{"compound": "gaseous OsOF3", "system": "name: trifluorooxoosmium", "method": "ωB97M-V//ωB97X-D3(BJ)", "Os 5d weight in the hole orbital created by vertical ionization [%]": 64, "Os 6s weight in the hole orbital created by vertical ionization [%]": 18, "F 2p weight in the hole orbital created by vertical ionization [%]": 9, "O 2p weight in the hole orbital created by vertical ionization [%]": 8, "RMS radius of the vertically ionized orbital [Å]": 1.3}